DFT results

## NiC4O4 (Pa-3)
DFT-HSE06 results
theoretical minimum direct band gap: 5.27 eV

## Sc4CoAs (P4/nbm)
DFT-r2SCAN results
theoretical band gap Eg: 0.00 eV

## La-Cu-Ga compound La2Cu2Ga (Cmmm, No. 65)
DFT-r2SCAN results
calculated density: 7.00 g/cm^3
energy above the convex hull of competing phases: 42 meV/atom
cohesive energy of the solid: 4.05 eV per atom
density of states at the Fermi level: 0.66 per eV per atom

## Nb-In compound Nb5In2 (I4/mmm, No. 139)
DFT-r2SCAN results
magnetic moment per atom: 0.00 Bohr magnetons per atom

## pyrochlore Ca2Sb2O7
DFT-r2SCAN results
theoretical band gap Eg: 0.56 eV
lab value: Ca2Sb2O7 (Imma): band gap 3.6 eV (powder)

## Mg3ZnSe4 (magnesium zinc selenide) (P-43m, No. 215)
a search for surface states (r²SCAN+rVV10) results
theoretical extent of unoccupied surface states into the band gap: 0.00 eV
theoretical extent of occupied surface states into the band gap: 0.05 eV
theoretical total in-gap energy width of surface states: 0.05 eV

## CuGa5Te8 (P-42m)
DFT-HSE06 results
enthalpy of formation: -0.42 eV per atom

## CoIn8Ga7Sb16 (cobalt indium gallium antimonide) (I-42m, No. 121)
r²SCANh results
enthalpy of formation: -0.22 eV per atom

## Rb-Na-Bi compound RbNa2Bi (Pmmn, No. 59)
r²SCAN+rVV10 results
enthalpy of formation: -0.49 eV per atom

## NaAlTe2 (sodium aluminum telluride) (I-42d, No. 122)
r²SCAN+rVV10 results
volume per atom: 33.1 Å^3/atom

## Sc2BiTe (scandium bismuth telluride) (Pbcm, No. 57), (211) surface
DFT-r2SCAN results
work function: 2.85 eV

## 2H-CuAlO2 (P63/mmc), (10-10) surface
r²SCAN+U+rVV10 results
E_vac − E_VBM: 4.84 eV